Computed values

Task: estimate the r2SCAN result for IrAl<sub>3</sub> (P6<sub>3</sub>/mmc) (Na3As-type structure, in shear on (11-20) along [1-100], other stresses relaxed).
Answer: modulus of rigidity at low strain 38 GPa

Task: estimate the r2SCAN result for moly disilicide (P6<sub>2</sub>22) (C40 structure, in shear on (0001) along [01-10], other stresses relaxed) (remark: treated as a metal, though r2SCAN gives it a small gap).
Answer: modulus of rigidity at low strain 157 GPa